First-principles data

Task: estimate the r2SCAN result for the (210) surface of ZnS2 [Pa-3] (ending in half a plane of Zn over S, from the bulk band edges).
Answer: ionization potential 5.5 eV

Task: estimate the HSE06 result for the (31-1) Ba2Cu2HfSe5 surface [C2/m, No. 12] (top layer Cu, then Ba, from the bulk band edges).
Answer: ionization potential 4.2 eV